Calculated properties

With r2SCAN meta-GGA, we obtain for MgInF3 (Pm-3m) a formation energy of -2.96 eV per atom.